Simulation summary

Q: What does optB88-vdW//rev-vdW-DF2 give for the reaction SiCl2F2* → SiCl2F* + F* on Si/Ti-terminated C54-TiSi2(131) (axes a < b < c) (remark: not checked against measurements)?
A: The ΔE_rxn (species adsorbed separately) is -1.96 eV.

Q: What does r²SCAN+rVV10 give for the etch step (*Ge)SiF3 + *Ge-F → *Ge + *Ge + SiF4(g) (SiF4 leaving, with a neighbour's F; once the site has reacted with 2 F2; Ge in place of three of the site's Si neighbours) on Si(100)-(2×1):F with one F on each dimer atom (surface unit cell of 1.18 nm²) (remark: not checked against measurements)?
A: The surface reaction energy before product desorption is -0.51 eV.

Task: estimate the rev-vdW-DF2//r²SCAN+rVV10 result for the reaction [C2H3O2]* + Hf(NMe2)4 → NMe2* + [C2H3O2]Hf(NMe2)3* (Hf(NMe2)4 = tetrakis(dimethylamido)hafnium) at a full inhibitor layer of acetic acid (bound by AcOH + OH* → C2H3O2* + H2O; 5.7 per nm²) on wurtzite CoO(0001) with 5.7 bridging OH per nm² (a model of native cobalt oxide) (1.40 nm² surface unit cell) (remark: not checked against measurements; this method nearly closes the oxide's gap).
Answer: reaction energy from the separated reactants to the adsorbed products 0.25 eV

Q: What does r²SCAN+rVV10 give for the reaction Ta(NMe2)5 → Ta(NMe2)4* + NMe2* (Ta(NMe2)5 = pentakis(dimethylamido)tantalum) at a full inhibitor layer of (dimethylamino)trimethylsilane (bound by SiMe3(NMe2) → SiC5H14N* + ½ H2; 2.0 per nm²) on clean tungsten (110) surface (1.48 nm² surface unit cell) (remark: not checked against measurements; a product has no bond to the surface, and might desorb; the inhibitors move aside, over an unknown barrier)?
A: The reaction energy from the separated reactants to the adsorbed products is 0.60 eV.

Task: estimate the optB88-vdW//rev-vdW-DF2 result for the Al(CH3)3 + RhCl3 → Al(CH3)3Cl + RhCl2 reaction with all species adsorbed on Al/Rh-terminated RhAl(110) (remark: this method puts whole depositions too far uphill; a pose with a barely broken bond is lower).
Answer: ΔE_rxn (species adsorbed separately) -0.43 eV

Q: What does optB88-vdW//r²SCAN+rVV10 give for the reaction C4H12NSi* + H2O → C4H13NOSi + H* at a full inhibitor layer of bis(dimethylamino)dimethylsilane (bound by SiMe2(NMe2)2 + H* → SiC4H12N* + C2H7N; 1.8 per nm²) on amorphous Al2O3 with 7.2 OH per nm² (1.11 nm² cell) (remark: r2SCAN+rVV10 missed its lab check on layers' densities and losses; one patch of a glass that a learned potential made; the slab has a lower form)?
A: The reaction energy from the separated reactants to the adsorbed products is 0.42 eV, the ΔE, separated reactants → separated products is 1.34 eV, the ΔE_rxn (separated reactants → separated products, surface annealed) is 1.17 eV and the reaction energy for desorption of the gaseous product is 0.92 eV.

Q: What does r²SCAN+rVV10//rev-vdW-DF2 give for c-[C(CHCH)CHCHCHCHCH]* + O* → c-[C(CCH)CHCHCHCHCH]* + OH* on Mo(110) (remark: not checked against measurements)?
A: The ΔE_rxn (species adsorbed separately) is 0.43 eV.

Q: What does RPBE//rev-vdW-DF2 give for the CH2CCH* → CHCCH* + H* step on the Si-terminated IrSi(011) slab (axes b < a < c) (remark: not checked against measurements)?
A: The ΔE_rxn (species adsorbed separately) is 0.30 eV.

Task: estimate the rev-vdW-DF2 result for the surface reaction CHCHC(CHC)CHC(ads) + O(ads) → CCHC(CHC)CHC(ads) + OH(ads) on Co(0001) (remark: not checked against measurements).
Answer: ΔE_rxn (species adsorbed separately) 0.33 eV

Q: What does r²SCAN+rVV10//rev-vdW-DF2 give for H transfer from adsorbed CH2N to the Mo/Si-terminated tetragonal MoSi2(110) surface to give HCN* and H* (remark: not checked against measurements)?
A: The ΔE_rxn (species adsorbed separately) is 0.33 eV.

Q: What does RPBE//rev-vdW-DF2 give for the TaN(10-11) surface reaction HCN* → CN* + H* (ε phase, N-terminated slab) (remark: not checked against measurements)?
A: The ΔE_rxn (species adsorbed separately) is -0.06 eV.

Q: What does r²SCAN+rVV10//rev-vdW-DF2 give for the elementary step CCN* + * → C2* + N* on Ru(0001) (remark: not checked against measurements)?
A: The ΔE_rxn (species adsorbed separately) is -1.16 eV.